According to HSE06 on r2SCAN geometries, an O atom (bonded to 1 In, 1 Ga and 2 Zn; 3.96 Å from the defect) at an O vacancy holding one H (charge +1; as H on metal; the missing O was bonded to 1 In, 1 Ga and 1 Zn; nearest metals Ga at 1.9 Å, In at 2.1 Å, Zn at 2.2 Å, Ga at 3.5 Å and Zn at 3.6 Å) in amorphous phase of In-Ga-Zn-O with 1:4:1 cation stoichiometry (remark: such values missed their lab check; a learned potential made the glass) has a quadrupole coupling C_Q of ¹⁷O of -2.06 MHz.

At the HSE06 ΔSCF on r2SCAN+rVV10 geometries level, a C atom (in C2H6Al; bonded to 3 H and Al) of the adsorbed product of the step O-H* + AlMe3 → O-AlMe2* + CH4 on hydroxyl-covered monoclinic HfO2(-111) with OH densities of 2.3 nm⁻² (terminal) and 2.3 nm⁻² (bridging) (surface coverage 0.76 nm⁻²) (remark: its lab check passed, but had no case like this; the product may have lower forms) shows a core-level C 1s binding energy (from the vacuum level of the adsorbate-free surface, calibrated to one measured line) of 288.41 eV.

According to LAK on r2SCAN geometries, a Ga atom (bonded to 4 O; 3.43 Å from the defect) at an O vacancy with one H 2.2 Å away (charge -1; as H on metal; the missing O was bonded to 2 In and 1 Zn; the metals nearest to the vacant site are Zn at 1.7 Å, In at 2.0 Å, In at 2.4 Å, Zn at 2.9 Å and Ga at 3.5 Å) in amorphous phase of In-Ga-Zn-O with 2:1:2 cation stoichiometry (remark: such values missed their lab check; a learned potential made the glass; metals trap two of the electrons, and in HSE06 such forms are almost never as stable as charge +1) has a quadrupole coupling C_Q of ⁷¹Ga of 14.8 MHz.

According to r2SCAN+rVV10, the band of the rock of SiH3 bonded to O (2 modes per cell) at the reacting site before the step O-H* + O-SiH3* → (O)2SiH2* + H2 (earlier: SiH3(NiPr2) binds at O-H and loses NiPr2 as HNiPr2) on a-SiO2 (4.1 OH/nm²) (A_cell = 1.5 nm²) (remark: one small patch, and a learned potential made the glass; less sure, as it couples to atoms that were held) has a share of the named motion in the band of 62 %.

At the harmonic transition-state theory on r2SCAN+rVV10//rev-vdW-DF2 level, the reaction N2H4* → NH2NH* + H* on Ir(211) precovered with 1.6 hfac per nm² (1.82 nm² cell, hfac: hexafluoroacetylacetonate) (remark: the same calculation in rev-vdW-DF2 missed its lab check on clean surfaces' barriers) shows a log10 of the forward rate constant in s⁻¹ (200 °C) of 3.3, a log10 of the forward rate constant in s⁻¹ (300 °C) of 5.0, a log10 of the forward rate constant in s⁻¹ (400 °C) of 6.1 and a log10 of the backward rate constant in s⁻¹ (300 °C, per site at unit coverages) of 3.7.

According to optB86b-vdW on r2SCAN geometries, vacancy-assisted lithium migration in hexagonal molybdenum monocarbide in No. 187 (substituting for Mo, as a complex with a vacant Mo site) (remark: not checked against measurements) has a solute-vacancy binding energy (positive if they attract) of 0.42 eV.

At the G0W0@ωB97X-D3(BJ)//ωB97X-D3(BJ) level, gaseous GaMe(NMe2) (name: (dimethylamido)(methyl)gallium) (remark: not checked against measurements) shows a binding energy of occupied level 1 (counted from the highest, with levels of like energy grouped) of 7.4 eV, a binding energy of occupied level 2 (counted from the highest, with levels of like energy grouped) of 8.3 eV, a binding energy of occupied level 3 (counted from the highest, with levels of like energy grouped) of 10.4 eV, a binding energy of occupied level 4 (counted from the highest, with levels of like energy grouped) of 10.9 eV, a binding energy of occupied level 5 (counted from the highest, with levels of like energy grouped) of 12.8 eV and a binding energy of occupied level 6 (counted from the highest, with levels of like energy grouped) of 12.9 eV.

At the HSE06 on r2SCAN geometries level, an O atom (bonded to 1 In and 2 Ga; 3.45 Å from the defect) at an O vacancy holding one H (charge +1; as H on metal; the missing O was bonded to 1 In and 2 Ga; nearest metals Ga at 1.6 Å, In at 2.1 Å, Ga at 2.1 Å, In at 3.5 Å and Ga at 3.7 Å) in amorphous indium gallium oxide with an atomic In:Ga ratio of 1:1 (remark: such values missed their lab check; a learned potential made the glass) shows a quadrupole coupling C_Q of ¹⁷O of 5.76 MHz.

At the HISS level, Os on Mg's site in MgO in Fm-3m (net spin 0 μB at charge 0 and 1 μB at charge -1) (remark: from an extrapolated curve; such values missed their lab check) shows a relaxation energy (charge -1, from the geometry of charge 0) of 1.95 eV and a Huang Rhys factor (charge -1, from the geometry of charge 0) of 33.

According to r²SCAN, C trapped at a vacancy of Zr in orthorhombic zirconium disilicide in No. 63 (C coordinated by 3 Si and 1 Zr) has a shortest C-Si distance of 1.83 Å, a shortest C-Zr distance of 2.30 Å and a distance of C from the nearest ideal Zr site (a vacated one) of 1.60 Å.

According to RPBE//r2SCAN+rVV10, the reaction N-H* + SnMe(NMe2)3 → N-SnMe(NMe2)2* + HNMe2 (first ligand exchange) on (0001)-oriented beta-Si3N4 with surface concentrations of 6.0 NH2/nm2 and 6.0 NH/nm2 (lateral cell size 1.50 nm²) (remark: r2SCAN+rVV10 missed its lab check on barriers) has an activation barrier (from the adsorbed state) of 1.40 eV, a transition-state energy (relative to the separated reactants) of 1.74 eV, a reverse barrier (from the adsorbed products) of 1.37 eV and an overall barrier (largest rise from any state to a later one, desorption included) of 1.74 eV.

According to r²SCAN, an extra Co atom in amorphous SiO2 with one OH group per six Si (averaged over cells with only the lowest-energy site of each counted) (remark: not checked against measurements; the glass is a bond-switching model; charge or spin leaves the guest in some cells; inside a band) has a transition level above valence band (+3/+2) of -1.39 eV.

According to HSE06 ΔSCF on r2SCAN geometries, a Ga atom (neighbours O at 1.83, 1.84 and 1.85 Å; H at 1.68 Å; nearest metal In at 2.89 Å; 1.68 Å from the defect) at an O vacancy holding two H (charge +2; as one H on metal and a hydroxyl; the missing O was bonded to 2 In and 1 Ga; nearest metals Ga at 1.8 Å, In at 2.0 Å, In at 2.3 Å, In at 3.2 Å and In at 3.5 Å) in amorphous phase of In-Ga-Zn-O with 10:1:1 cation stoichiometry (remark: not checked against measurements; a learned potential made the glass; without the cell's charged background, about 0.2 eV higher per unit of positive charge) has a core-level Ga 2p binding-energy shift (relative to its element's mean in the defect-free film) of 0.57 eV.

At the r²SCAN level, a silver-for-boron substitution (Ag(B)) in c-boron nitride (remark: this charge state isn't settled) shows a Bader charge of the Ag atom (defect charge +2) of 0.97 e, a Bader charge of the Ag atom (defect charge +1) of 0.91 e and a Bader charge of the Ag atom (defect charge 0) of 0.82 e.

At the r2SCAN+rVV10 level, the band of the bend of OH bonded to three La (mixed with the bend of OH bonded to Hf and two La; the 3rd highest in wavenumber of 3 such; 6 modes per cell) at the reacting site after the step O-H* + HfCl4 → O-HfCl3* + HCl on hydroxylated hexagonal La2O3(0001), with 10.0 OH per nm² (1.2 nm² cell) (remark: one of several forms of this termination; the product may have lower forms; less sure, as it couples to atoms that were held) shows a share of the named motion in the band of 77 %.

At the HSE06 ΔSCF on r2SCAN geometries level, a gallium–gold defect pair (Ga(Si)–Au(Si)) in diamond cubic elemental silicon in No. 227 (charge -2, atom: Si with 3 Si at 2.32 to 2.36 Å and 1 Au at 2.36 Å, 2.4 Å from the defect) (remark: such values missed their lab check; one k-point can split like atoms by about 0.3 eV; the frozen core may make Si's shifts 10 to 20% too large) shows a core-level Si 2p binding-energy shift (relative to the perfect crystal) of -1.22 eV.

According to LAK on r2SCAN geometries, a Zn atom (bonded to 4 O; 2.86 Å from the defect) at an O vacancy (charge +2; the missing O was bonded to 2 In and 2 Zn; nearest metals In at 2.1 Å, Zn at 2.4 Å, In at 2.5 Å, Zn at 2.7 Å and Zn at 2.9 Å) in amorphous In-Ga-Zn oxide (In:Ga:Zn = 5:1:3) (remark: such values missed their lab check; a learned potential made the glass; includes a lasting rearrangement of the glass) has a quadrupole coupling C_Q of ⁶⁷Zn of 15.8 MHz.

At the r²SCAN level, N on O's site near the interface of amorphous Al2O3 on amorphous InGaZnO4 (2.6 Å into the amorphous Al2O3 from interface 2, at a site bonded to 2 Al) (remark: one site in one model; a metastable level in HSE06; the glass itself may hold the carrier; not converged with the cell's size; its depth differs with its charge; the same calculation in HSE06 missed its lab check) shows a transition level above valence band of amorphous InGaZnO4 (+2/+1) of 0.44 eV.

According to optB88-vdW//rev-vdW-DF2, the reaction SiH3CH3* → SiH2CH3* + H* on Co/Si-terminated CoSi(100) precovered with 3.4 CO per nm² (1.17 nm² cell) (remark: the same calculation in rev-vdW-DF2 missed its lab check on clean surfaces' barriers; the clean surface's value is doubtful) has an energy of the transition state less that on the clean surface, both relative to the gas of -0.21 eV.

According to r2SCAN+rVV10, a surface Mo atom (bonded to 10 Mo, and to S of the adsorbate; level with the adsorbate-free surface's top heavy atom) beside intact adsorbed COS on pristine Mo(110) (surface coverage 0.89 nm⁻²) (remark: partly dissociated, with a bond stretched by over 18%; at best metastable, as a reacted form is lower) has a shortest bond length Mo-Mo of 2.57 Å, a longest bond length Mo-Mo of 3.19 Å and a bond length Mo-S (to the adsorbate) of 2.43 Å.

According to r2SCAN+rVV10, the short-circuited Ir/o-Hf0.5Zr0.5O2/Ir heterostructure (polar Pca2_1 phase, all layers (111)-oriented) (6 cation planes thick, ordered alloy, fcc Ir strained to fit the film, abrupt single-domain model, polarization counted from cubic fluorite, polarized from bottom to top, with one O vacancy just under cation plane 6 from the bottom (by its place in the cubic fluorite), on a site that is threefold in the bulk, one per 45 Å², neutral cell) (remark: not checked against measurements; the vacancy moved to another sort of site, and these values are for that one) has a vacancy formation energy (relative to O2 at 0 K, uncorrected) of 3.44 eV, a number of electrons that the defect gives the bottom electrode's own atoms (Bader) of 0.02 and a number of electrons that the defect gives the top electrode's own atoms (Bader) of 0.85.

At the HSE level, a vacancy–oxygen defect pair (V(Ga)–O(N)) in wurtzite gallium mononitride (total magnetization (μB): 1 for q = +1, 2 for q = 0) (remark: the spin is unsure; may be a broken-symmetry spin state; the carrier changes its orbital on the way; from an extrapolated curve; such barriers missed their lab check, and real ones can be far lower) shows a classical capture barrier from the configuration-coordinate curves (hole capture at charge 0) of 0.02 eV.

At the r2SCAN+rVV10 level, a short-circuited W(110)/Hf0.5Zr0.5O2(001)/W(110) capacitor with a polar Pca2_1 film (8 cation planes, ordered alloy film, bcc W strained in-plane to the film, monodomain with abrupt interfaces, P from cubic fluorite, up-polarized (bottom to top), one interstitial H between planes 4 and 5 of cations from the bottom, density one per 79 Å², neutral cell, planes numbered from the interface P points away from) (remark: not checked against measurements) shows a density of states at the Fermi level in cation plane 7 of 0.0081 per eV per cation and a density of states at the Fermi level in cation plane 8 of 0.22 per eV per cation.

According to r²SCAN, an O atom (bonded to 4 In at 2.10 to 2.29 Å) in amorphous In-Zn oxide (In:Zn = 5:1) (defect-free, quenched sample 6) (remark: such values missed their lab check; a learned potential made the glass) has a quadrupole coupling C_Q of ¹⁷O of 1.92 MHz and a field-gradient asymmetry η of 0.79.